1. Sc<sub>2</sub>GaN<sub>3</sub> (space group P-3m1), +1% biaxial strain parallel to (0001), zero out-of-plane strain: r2SCAN average distance from each atom to its closest neighbor 2.212 Å, shortest N–neighbor distance in the first coordination shell 2.182 Å, longest N–X distance (X = first-shell neighbor) 2.255 Å
2. GaAl4Sb5 (space group I-4): r2SCAN atomic volume 29.3 A^3/atom